{"formula": "SrMgPd", "case": "(100) film, about 8 Å thick, with Ni for the outermost Pd", "xc": "HSE06", "vacuum work function [eV]": 3.47}
{"formula": "Ni3Ga2Al(110)", "sg": "P4/mmm", "case": "thickness t = 8.1 Å", "xc": "v2-sregTM", "vacuum work function [eV]": 4.79}
{"formula": "YIrBi(10-10)", "sg": "P-62m", "case": "thickness t = 6.6 Å", "xc": "HSE06", "vacuum work function [eV]": 3.14}
{"formula": "Ni2Cu(001)", "sg": "C2/c", "case": "thickness t = 10.1 Å", "xc": "PBEsol", "vacuum work function [eV]": 5.20}
{"formula": "NbO2", "sg": "P21/c", "case": "(001) surface, 7.6 Å film", "xc": "PBEsol", "vacuum work function [eV]": 4.74}
{"formula": "Sc2Ag2C", "case": "(11-20) film, approximately 10 Å thick, indexed in the ordered unit cell, with Hf on the outermost Sc sites", "xc": "HSE06", "remark": "doubtful: this k-mesh is coarse for a metal", "vacuum work function [eV]": 3.55}
{"formula": "MgY2Se3", "sg": "I4/mmm", "case": "(100) surface, 7.9 Å film", "xc": "LDA", "vacuum work function [eV]": 3.45}
{"formula": "AuIn2Sn2Sb(11-20)", "sg": "R-3m", "case": "thickness t = 10.8 Å", "xc": "r2SCAN+SOC", "vacuum work function [eV]": 4.23}